Computed values

crystal	symmetry	method	remark	highest optical phonon frequency at Γ [cm^-1]
MgNbC2O5	C2/m, monoclinic	r²SCAN+rVV10	without LO-TO splitting	1854
thorium titanium oxide (ThTiO4)	I41/a, tetragonal	r2SCAN meta-GGA	without LO-TO splitting	754
cubic zinc thioindate	-	r²SCAN+rVV10	without LO-TO splitting	363
thallium bismuth diselenide	R-3m, rhombohedral	r2SCAN meta-GGA	without LO-TO splitting	148
magnesium beryllium bromide (MgBe2Br6)	C2/m, monoclinic	r²SCAN+rVV10	without LO-TO splitting	547
thulium aluminium borate	R32, rhombohedral	r2SCAN meta-GGA	without LO-TO splitting	1349
silver orthothiophosphate	I-42m, tetragonal	r2SCAN meta-GGA	without LO-TO splitting	488
Lu2(CN2)Cl4	C2/m, monoclinic	r²SCAN+D4	without LO-TO splitting	2079